First-principles data

Crystal	Case	Method	Result
reactant complex of the gas-phase ligand exchange Ru(C2H5)Cp(CO)2 + AlCl3 → RuCpCl(CO)2 + Al(C2H5)Cl2	S = 0	ωB97X-D3(BJ)	interatomic distance R(Ru-C) for the bond cleaved during the reaction 2.14 Å; Ru-C Mayer bond order (bond broken by the reaction) 0.92; interatomic distance R(Al-Cl) for the bond cleaved during the reaction 2.10 Å; Al-Cl Mayer bond order (bond broken by the reaction) 1.15; Ru-Cl internuclear distance for the bond formed in going from reactants to products 4.57 Å; Mayer bond order of the new Ru–Cl bond made by the reaction 0.00
the product complex of the gas-phase reaction Ru(EtCp)2 + Si(NH2)4 → Ru(NHSi(NH2)3)(EtCp) + EtCpH	singlet; second reactant: a molecular model of an amino group; surface modeled: silicon nitride; EtCpH: 1-ethylcyclopentadiene	ωB97X-D3(BJ)	interatomic distance R(Ru-C) for the bond cleaved during the reaction 2.16 Å; Ru-C Mayer bond order (bond broken by the reaction) 1.38; interatomic distance R(H-N) for the bond cleaved during the reaction 2.38 Å; H-N Mayer bond order (bond broken by the reaction) 0.02; Ru-N internuclear distance for the bond formed in going from reactants to products 2.12 Å; Mayer bond order of the new Ru–N bond made by the reaction 0.55